Calculated properties

- cubic K4AuCl3 in Pm-3m: r²SCAN mean electron effective mass 0.66 m_e
- cubic Ba2Ge in Fm-3m: TASK mean electron effective mass 0.73 m_e
- monoclinic Au2CdSnS3Se in Cm: WC (remark: doubtful: the gap is so narrow that the bands may be inverted) mean electron effective mass 0.24 m_e
- monoclinic K2GaYO4 in P2/m: GGA-PBEsol mean electron effective mass 0.33 m_e
- monoclinic Ba2Ga2O5 in C2/m: r²SCAN+D3(BJ)-ATM mean electron effective mass 0.37 m_e
- rhombohedral LiYTe2 in R-3m: GGA-PBEsol mean electron effective mass 0.36 m_e
- trigonal RaPbSO6 in P312: GGA-PBEsol mean electron effective mass 0.40 m_e
- tetragonal AgZn2AlO4 in I-42m: PBEsol+U mean electron effective mass 0.25 m_e
- rhombohedral Cs2RbSbF6 in R3: r²SCAN (remark: doubtful: two programs disagree under PBEsol) mean electron effective mass 1.51 m_e
- rhombohedral Cd2HgMgS4 in R3m: GGA-PBEsol mean electron effective mass 0.10 m_e
- monoclinic Au3PSSe3 in Cm: TASK (remark: doubtful: the gap is so narrow that the bands may be inverted) mean electron effective mass 0.32 m_e
- tetragonal LiSr2AsO in P4/mmm: r²SCAN mean electron effective mass 0.21 m_e
- rhombohedral Al5P3As2 in R3m: BEEF-vdW mean electron effective mass 0.35 m_e
- InAl3O6 in R-3: r²SCAN mean electron effective mass 0.39 m_e
- monoclinic CaPbCdO2I2 in Cm: MS-B86bl (remark: doubtful) mean electron effective mass 0.71 m_e
- cubic LiNbOsSn in F-43m: DFT-LDA (remark: doubtful: the gap is so narrow that the bands may be inverted) mean electron effective mass 0.35 m_e
- orthorhombic Ba3CaSe4 in Cmmm: GGA-PBEsol (remark: doubtful) mean electron effective mass 0.40 m_e
- rhombohedral SnZrCl6 in R-3: r²SCAN mean electron effective mass 0.70 m_e
- rhombohedral CdB2TiO6 in R-3: LDA+U mean electron effective mass 1.85 m_e
- trigonal Ba3HfZrSnO9 in P3m1: mBJ mean electron effective mass 1.03 m_e
- trigonal Li2BaSrSb2 in P-3m1: GGA-PBEsol mean electron effective mass 0.35 m_e
- rhombohedral CsLi2ScBr6 in R-3: GGA-PBEsol (remark: doubtful) mean electron effective mass 2.78 m_e
- tetragonal Mg3GeTe4 in I-42m: WC mean electron effective mass 0.48 m_e
- Rb3LuBr4Cl2 in P-1: GGA-PBEsol mean electron effective mass 0.38 m_e